crystal  symmetry  functional  remark  result  experiment
V2C18SbTe3  P-3m1  r2SCAN  the magnetic order is undecided  largest atomic magnetic moment 1.62 μ_B; saturation magnetisation μ_0M_s 0.07 T; absolute value of the spin polarization at E<sub>F</sub> 61 %; energy change from FM to the most stable non-FM ordering 0.0 meV per magnetic atom  -
TiF<sub>2</sub>  P-31m  r²SCAN+U  the magnetic order is undecided  largest atomic magnetic moment 1.44 μ_B; saturation magnetisation μ_0M_s 0.20 T; energy change from FM to the most stable non-FM ordering -26.5 meV per magnetic atom  -
LiAgFeNbO<sub>5</sub>  C2  r2SCAN  -  largest atomic magnetic moment 3.59 μ_B; saturation magnetisation μ_0M_s 0.00 T; energy change from FM to the most stable non-FM ordering -370 meV per magnetic atom  -
Sr<sub>2</sub>Ru<sub>2</sub>O<sub>7</sub>  Ima2  r2SCAN  -  largest atomic magnetic moment 1.44 μ_B; saturation magnetisation μ_0M_s 0.00 T; energy change from FM to the most stable non-FM ordering -107 meV per magnetic atom  -
CsMgSc7Cr8F48  R3m  r²SCAN+U  the magnetic order is undecided  largest atomic magnetic moment 2.39 μ_B; saturation magnetisation μ_0M_s 0.00 T; energy change from FM to the most stable non-FM ordering -1 meV per magnetic atom  -
Zn<sub>5</sub>Co<sub>2</sub>O<sub>8</sub>  R3m  r²SCAN+U  the magnetic order is undecided  largest atomic magnetic moment 3.03 μ_B; saturation magnetisation μ_0M_s 0.00 T  -
Sc<sub>2</sub>TaS<sub>5</sub>  P6<sub>3</sub>/mmc  r²SCAN+rVV10  the magnetic order is undecided  largest atomic magnetic moment 0.21 μ_B; saturation magnetisation μ_0M_s 0.03 T; absolute value of the spin polarization at E<sub>F</sub> 9 %; energy change from FM to the most stable non-FM ordering 0.0 meV per magnetic atom  -
Ga<sub>3</sub>VO<sub>6</sub>  P-1  r²SCAN+U  -  largest atomic magnetic moment 1.50 μ_B; saturation magnetisation μ_0M_s 0.00 T; energy change from FM to the most stable non-FM ordering -18 meV per magnetic atom  -
Y<sub>2</sub>ZnNiSe<sub>5</sub>  Cm  r²SCAN+rVV10  the magnetic order is undecided  largest atomic magnetic moment 1.26 μ_B; saturation magnetisation μ_0M_s 0.00 T; absolute value of the spin polarization at E<sub>F</sub> 29 %; energy change from FM to the most stable non-FM ordering -41 meV per magnetic atom  -
Sc2W  P4/nmm  r2SCAN  the magnetic order is undecided  largest atomic magnetic moment 0.61 μ_B; saturation magnetisation μ_0M_s 0.29 T; absolute value of the spin polarization at E<sub>F</sub> 27 %; energy change from FM to the most stable non-FM ordering 0.0 meV per magnetic atom  -
Sr<sub>3</sub>Y<sub>2</sub>Si<sub>3</sub>  Pc  r2SCAN  the magnetic order is undecided  largest atomic magnetic moment 0.18 μ_B; saturation magnetisation μ_0M_s 0.02 T; absolute value of the spin polarization at E<sub>F</sub> 28 %; energy change from FM to the most stable non-FM ordering 0.0 meV per magnetic atom  -
Ir2O3F  P21  r2SCAN  -  largest atomic magnetic moment 0.16 μ_B; saturation magnetisation μ_0M_s 0.11 T; absolute value of the spin polarization at E<sub>F</sub> 38 %; energy change from FM to the most stable non-FM ordering 4 meV per magnetic atom  -
BaNi<sub>2</sub>Fe<sub>2</sub>N<sub>4</sub>  P2  r2SCAN  -  largest atomic magnetic moment 3.07 μ_B; saturation magnetisation μ_0M_s 0.33 T; absolute value of the spin polarization at E<sub>F</sub> 50 %  -
Fe<sub>2</sub>V<sub>2</sub>O<sub>7</sub>  Fdd2  r²SCAN+U  -  largest atomic magnetic moment 3.34 μ_B; saturation magnetisation μ_0M_s 0.00 T; energy change from FM to the most stable non-FM ordering -2.3 meV per magnetic atom  -
CaMnO(SeO<sub>3</sub>)  Pnma  r²SCAN+U  -  largest atomic magnetic moment 4.05 μ_B; saturation magnetisation μ_0M_s 0.00 T; energy change from FM to the most stable non-FM ordering -20 meV per magnetic atom  -
SrHf<sub>2</sub>CoP<sub>4</sub>  C2/m  r2SCAN  -  largest atomic magnetic moment 1.23 μ_B; saturation magnetisation μ_0M_s 0.00 T; absolute value of the spin polarization at E<sub>F</sub> 0.00 %; energy change from FM to the most stable non-FM ordering -34 meV per magnetic atom  -
MnCoAl<sub>2</sub>  R-3m  r2SCAN  the magnetic order is undecided  largest atomic magnetic moment 3.09 μ_B; saturation magnetisation μ_0M_s 0.31 T; absolute value of the spin polarization at E<sub>F</sub> 0.00 %; energy change from FM to the most stable non-FM ordering -59 meV per magnetic atom  -
ZrV<sub>2</sub>O<sub>6</sub>  P2<sub>1</sub>/c  r²SCAN+U+rVV10  -  largest atomic magnetic moment 0.79 μ_B; saturation magnetisation μ_0M_s 0.25 T; energy change from FM to the most stable non-FM ordering 1 meV per magnetic atom  -
Ni10Re2O17  P-3  r²SCAN+U  -  largest atomic magnetic moment 1.65 μ_B; saturation magnetisation μ_0M_s 0.00 T; energy change from FM to the most stable non-FM ordering -88 meV per magnetic atom  -
Tc<sub>3</sub>MnRu<sub>3</sub>B<sub>3</sub>  P6<sub>3</sub>mc  PBEsol  -  largest atomic magnetic moment 1.32 μ_B; saturation magnetisation μ_0M_s 0.00 T; absolute value of the spin polarization at E<sub>F</sub> 0.00 %; energy change from FM to the most stable non-FM ordering -17 meV per magnetic atom  -
Ti<sub>3</sub>Mn<sub>5</sub>Al  C2/m  r2SCAN  -  largest atomic magnetic moment 2.78 μ_B; saturation magnetisation μ_0M_s 0.26 T; absolute value of the spin polarization at E<sub>F</sub> 4 %  -
Fe<sub>2</sub>CuGe  P-3m1  r2SCAN  -  largest atomic magnetic moment 2.74 μ_B; saturation magnetisation μ_0M_s 1.23 T; absolute value of the spin polarization at E<sub>F</sub> 0.00 %; energy change from FM to the most stable non-FM ordering 21 meV per magnetic atom  -
Mn<sub>2</sub>SiO<sub>6</sub>  Pbcn  r²SCAN+U  -  largest atomic magnetic moment 2.51 μ_B; saturation magnetisation μ_0M_s 0.00 T; energy change from FM to the most stable non-FM ordering -4 meV per magnetic atom  -
Mn2Te2Se  P-3m1  r²SCAN+rVV10  -  largest atomic magnetic moment 4.33 μ_B; saturation magnetisation μ_0M_s 0.31 T; absolute value of the spin polarization at E<sub>F</sub> 65 %; energy change from FM to the most stable non-FM ordering -84 meV per magnetic atom  -
CoIrO3  P-421m  r²SCAN+U  -  largest atomic magnetic moment 2.44 μ_B; saturation magnetisation μ_0M_s 0.00 T; absolute value of the spin polarization at E<sub>F</sub> 0.00 %; energy change from FM to the most stable non-FM ordering -102 meV per magnetic atom  -
Fe<sub>5</sub>Pd  P4/mmm  r2SCAN  the magnetic order is undecided  largest atomic magnetic moment 3.42 μ_B; saturation magnetisation μ_0M_s 2.19 T; absolute value of the spin polarization at E<sub>F</sub> 64 %; energy change from FM to the most stable non-FM ordering 1 meV per magnetic atom  -
4H-SrMnO<sub>3</sub>  -  r²SCANh  -  largest atomic magnetic moment 2.47 μ_B; saturation magnetisation μ_0M_s 0.00 T; energy change from FM to the most stable non-FM ordering -83 meV per magnetic atom  SrMnO3 (cubic perovskite, Pm-3m): ordered moment = 2.6 μB (for Mn)
Co<sub>2</sub>B<sub>6</sub>O<sub>9</sub>ClF<sub>2</sub>(NO<sub>3</sub>)  R3  r²SCAN+U+rVV10  the magnetic order is undecided  largest atomic magnetic moment 2.65 μ_B; saturation magnetisation μ_0M_s 0.28 T; energy change from FM to the most stable non-FM ordering 0.0 meV per magnetic atom  -
NiHf<sub>2</sub>O<sub>5</sub>  P-1  r²SCAN+U  -  largest atomic magnetic moment 1.68 μ_B; saturation magnetisation μ_0M_s 0.00 T; energy change from FM to the most stable non-FM ordering -51 meV per magnetic atom  -
Y<sub>2</sub>RhSb  Pnma  r2SCAN  -  largest atomic magnetic moment 0.07 μ_B; saturation magnetisation μ_0M_s 0.05 T; absolute value of the spin polarization at E<sub>F</sub> 9 %  -
Fe3CoNi4B4  Aem2  r2SCAN  the magnetic order is undecided  largest atomic magnetic moment 2.54 μ_B; saturation magnetisation μ_0M_s 1.02 T; absolute value of the spin polarization at E<sub>F</sub> 47 %; energy change from FM to the most stable non-FM ordering 0.0 meV per magnetic atom  -
FeCoP  P-62m  r2SCAN  the magnetic order is undecided  largest atomic magnetic moment 2.24 μ_B; saturation magnetisation μ_0M_s 0.80 T; absolute value of the spin polarization at E<sub>F</sub> 54 %; energy change from FM to the most stable non-FM ordering 4 meV per magnetic atom  -